| Formula | Space group | Method | Remark | Excess enthalpy over a mechanical mixture of I-4m2 Cd3Se2Te and I-4m2 Cd3S2Te [meV per atom] |
|---|---|---|---|---|
| Cd6Se3STe2 | C2 | DFT (LDA) | doubtful: it includes the strain energy of another functional's geometry | 1.021 |